First-principles data

Calculations on a B atom (bonded to 3 C, and to 3 Ir of the surface) of intact adsorbed BMe3 on clean Ir(111) surface (adsorbed at an areal density of 0.98/nm²) with r2SCAN ΔSCF on r2SCAN+rVV10 geometries (remark: not checked against measurements; at best metastable, as a reacted form is lower) yield a core-level B 1s binding-energy shift (relative to B bonded to 3 C in gaseous BMe3, after adding the adsorbate-free surface's work function) of -1.29 eV, an initial-state part of the B 1s shift (relative to B bonded to 3 C in gaseous BMe3, after adding the adsorbate-free surface's work function) of 2.28 eV and a final-state (screening) part of the B 1s shift (relative to B bonded to 3 C in gaseous BMe3, after adding the adsorbate-free surface's work function) of -3.57 eV. With PBEsol ΔSCF on r2SCAN geometries, we obtain for a missing nitrogen atom next to hydrogen at an interstitial site in BN [F4̄3m, cubic] (charge +2, atom: B with 3 N at 1.48 Å, 1.8 Å from the defect) (remark: such values missed their lab check, which had only other elements; the H fills the vacancy) a ΔEB(B 1s) relative to the perfect crystal of 1.75 eV.